DFT results

With DFT (r2SCAN), we obtain for K<sub>2</sub>S<sub>2</sub>O<sub>5</sub> (P2<sub>1</sub>/m) a bulk modulus B<sub>0</sub> of 23 GPa.
With DFT (r2SCAN), we obtain for the copper chromium selenide Cu<sub>3</sub>CrSe<sub>4</sub> (P-43m) a bulk modulus B<sub>0</sub> of 37 GPa.
Calculations on the lanthanum silver copper fluoride LaAgCu<sub>2</sub>F<sub>8</sub> (I-4) with DFT (r2SCAN) yield a bulk modulus B<sub>0</sub> of 53 GPa.
Calculations on Sc3Ni2Si4 (Pnma) with DFT (r2SCAN) yield a bulk modulus B<sub>0</sub> of 129 GPa.
With DFT (r2SCAN), we obtain for the barium strontium oxide Ba<sub>2</sub>SrO<sub>3</sub> (P-3m1) a bulk modulus B<sub>0</sub> of 80 GPa.
Calculations on ErFe6Ga6 (Immm) with DFT (r2SCAN) yield a bulk modulus B<sub>0</sub> of 129 GPa.
With DFT (r2SCAN), we obtain for Sr<sub>2</sub>Pd<sub>2</sub>Sn intermetallic (C2/c) a bulk modulus B<sub>0</sub> of 56 GPa.
With r²SCAN+rVV10, we obtain for SnPTe3 (Pc) a bulk modulus B<sub>0</sub> of 21 GPa.
Calculations on Zr2TaAlB8 (P6/mmm) with DFT (r2SCAN) yield a bulk modulus B<sub>0</sub> of 239 GPa.
Calculations on InGa<sub>2</sub>Sn intermetallic (P4/mmm) with DFT (r2SCAN) yield a bulk modulus B<sub>0</sub> of 51 GPa.
Calculations on the barium iridium oxide Ba<sub>2</sub>IrO<sub>4</sub> (I4<sub>1</sub>/acd) with DFT (r2SCAN) yield a bulk modulus B<sub>0</sub> of 121 GPa.
With DFT (r2SCAN), we obtain for Sr<sub>2</sub>CuAu<sub>4</sub>Al<sub>3</sub> intermetallic (P-4m2) a bulk modulus B<sub>0</sub> of 82 GPa.